DFT results

With r²SCAN on HSE06 geometries, we obtain for vanadium on the Si site in beta-silicon nitride (charge -1, spin 1, about Cs symmetry, nucleus: Si with 4 N at 1.68 to 1.75 Å, 2.95 Å from the atom with the most spin) an atomic spin population (Voronoi partitioning) of 0.005 electrons.
Calculations on F on O's site next to Y on Hf's site in monoclinic HfO2 [P21/c] (charge +1, spin 1/2, on the O site with 3 Hf at a mean 2.08 Å, about C1 symmetry, nucleus: Hf with 7 O at 2.04 to 2.25 Å, 3.49 Å from the atom with the most spin) with DD-PBE0 on HSE06 geometries yield an atomic spin population (Voronoi partitioning) of -0.003 electrons.
With r²SCAN on HSE06 geometries, we obtain for Pt(Ge) in diamond-cubic germanium [#227] (at the measured lattice, charge +1, spin 1/2, about C3v symmetry, nucleus: Ge with 4 Ge at 2.45 Å, 7.97 Å from the atom with the most spin, mean of 3 alike) (remark: sensitive to the k-mesh) an atomic spin population (Voronoi partitioning) of 0.013 electrons.
With HSE06, we obtain for Si(Hf)-O(i) in ordered Hf0.5Zr0.5O2 [#7] (polar orthorhombic phase, Hf and Zr in alternate (001) planes, charge -1, spin 1/2, about C1 symmetry, nucleus: Si with 6 O at 1.74 to 2.01 Å, part of the defect, 1.75 Å from the atom with the most spin) (remark: this charge is never the stable one) an atomic spin population (Voronoi partitioning) of -0.002 electrons, a s-projected spin magnetization within the atom's PAW sphere of -0.002 electrons, a p-orbital spin population in the atom's PAW sphere of -0.003 electrons and a d-projected spin magnetization within the atom's PAW sphere of 0.001 electrons.
Calculations on B on Si's site next to C on Si's site in 3C-SiC [F-43m] (3C polytype, charge 0, spin 1/2, about Cs symmetry, nucleus: C with 1 C at 1.57 Å and 2 Si at 1.91 Å, with the most spin) with r²SCAN on HSE06 geometries yield an atomic spin population (Voronoi partitioning) of 0.660 electrons.
With PBEsol on HSE06 geometries, we obtain for Hf(La)-Y(La) in A-lanthanum(III) oxide (charge 0, spin 1/2, about C1 symmetry, nucleus: La with 7 O at 2.37 to 3.11 Å, 3.62 Å from the atom with the most spin) an atomic spin population (Voronoi partitioning) of 0.122 electrons.
With DD-PBE0 on HSE06 geometries, we obtain for Zn(i) in zinc-blende Si0.5Ge0.5 (an ordered alloy, charge +1, spin 1/2, about Td symmetry, nucleus: Ge with 4 Si at 2.40 to 2.47 Å and 1 Zn at 2.83 Å, 2.83 Å from the atom with the most spin, mean of 6 alike) an atomic spin population (Voronoi partitioning) of 0.014 electrons.
Calculations on C(O)-Mg(Al) in sapphire (aluminium oxide) (charge 0, spin 1/2, about C1 symmetry, nucleus: Al with 6 O at 1.83 to 1.98 Å, 2.88 Å from the atom with the most spin) with r²SCAN on HSE06 geometries yield an atomic spin population (Voronoi partitioning) of 0.006 electrons.
With DD-PBE0 on HSE06 geometries, we obtain for Zr(Ga) in zinc-blende gallium(III) phosphide (charge -1, spin 1, about Td symmetry, nucleus: Ga with 4 P at 2.35 to 2.36 Å, 7.72 Å from the atom with the most spin, mean of 12 alike) (remark: a mean over unlike nuclei or directions) an atomic spin population (Voronoi partitioning) of 0.003 electrons.
Calculations on Au(Si)-Mn(i) in silicon-I (charge 0, spin 2, about Cs symmetry, nucleus: Au with 4 Si at 2.33 to 2.47 Å and 1 Mn at 2.54 Å, part of the defect, 2.54 Å from the atom with the most spin) with HSE06 (remark: sensitive to the k-mesh) yield an atomic spin population (Voronoi partitioning) of -0.120 electrons, a s-projected spin magnetization within the atom's PAW sphere of 0.002 electrons, a p-orbital spin population in the atom's PAW sphere of -0.057 electrons and a d-projected spin magnetization within the atom's PAW sphere of -0.033 electrons.
Calculations on Si(Hf)-Ti(Hf) in hafnium orthosilicate [#141] (charge +1, spin 1/2, about C1 symmetry, nucleus: Si with 5 O at 1.72 to 1.85 Å and 1 Si at 2.53 Å, part of the defect, 3.05 Å from the atom with the most spin) with PBEsol on HSE06 geometries yield an atomic spin population (Voronoi partitioning) of -0.001 electrons.
Calculations on C(N)-O(N) in sinoite (disilicon dinitride oxide) (charge +1, spin 1/2, about C1 symmetry, nucleus: Si with 1 O at 1.61 Å, 2 N at 1.72 to 1.73 Å and 1 C at 1.81 Å, 1.81 Å from the atom with the most spin) with DD-PBE0 on HSE06 geometries yield an atomic spin population (Voronoi partitioning) of 0.012 electrons.